Ni3Ca2Ge2 (Pmma, No. 51)
functional: r²SCAN
ρ × λ (worst axis): 74.6 ×10⁻¹⁶ Ω m²